Simulation summary

DFT-r2SCAN predicts that the (110) facet of Ca3Ga2P4 [C2/c, monoclinic] (Ca termination above P, from the bulk band edges) has an electron affinity (EA) of 2.01 eV.

r²SCAN+rVV10 with HSE06 band edges predicts that a H interstitial in AgAl2CuTe4 [I-42m, tetragonal] (under the most favorable growth conditions for the defect) has a formation energy ΔE_f with the Fermi level at the center of the bandgap of 1.48 eV.

In the lab, KAgSe (P4/nmm) shows a density of 4.84 g/cm³ (PbFCl type, X-ray density, X-ray diffraction). r²SCAN+rVV10 predicts that KAgSe [P4/nmm] has an energy above the ground-state hull of 8 meV/atom, an E_coh of 3.06 eV/atom and a crystallographic density D_x of 4.93 g/cc.

r²SCAN+rVV10 gives the (103) surface of Sr8Bi4OF2 [I4/mmm] (ending in Sr over F, from the bulk band edges) an electron affinity (EA) of 1.25 eV.

r²SCAN+U gives the (010) surface of Co(VO)2(PO4)2 [P21/c] (ending in half a plane of O over V, from the bulk band edges) an electron affinity (EA) of 4.17 eV.

RPA+ on HSE06's orbitals predicts that diffusion of interstitial Cl in α-quartz germanium dioxide (charge state -1) (remark: this method missed its lab check) has a diffusion barrier along [0 0 1] of 0.16 eV.

DFT-r2SCAN gives the (10-110) facet of C4NZr5 [R-3m, rhombohedral] (C4NZr5 termination above C4NZr5) a workfunction of 3.42 eV.

DFT-r2SCAN predicts that F8Ga2Ti [C2/m, monoclinic] has an E_f of -3.03 eV/atom.

r²SCAN+rVV10 with HSE06 band edges predicts that a Pm dopant on a Ca site in As6Ca5Sn2 [Pbam, orthorhombic] (Wyckoff site 4g, x = 0.13, y = 0.57, z = 0) (remark: further charges may be stable; 4f levels left out) has a (+1/0) donor level above the valence band of 0.79 eV and a (+1/0) donor level below the conduction band of 0.01 eV.

DFT-r2SCAN gives a disordered solid solution of Ti0.875Ir0.125O2 [Pbca, orthorhombic] a mean nearest-neighbour Ti–O distance of 1.96 Å and a mean nearest-neighbour Ir–O distance of 1.99 Å.

DFT-r2SCAN predicts that the (133) surface of Ca4ZrN4 [P-1] (ending in Ca4ZrN4 over Ca4ZrN4, from the bulk band edges) has an electron affinity (EA) of 1.12 eV.

DFT-r2SCAN predicts that the (20-1) facet of AsP3Sn2Zn2 [C2, monoclinic] (half a layer of As termination above Sn) has an out-of-plane displacement of outer arsenic atoms (positive away from the slab centre) of -0.11 Å.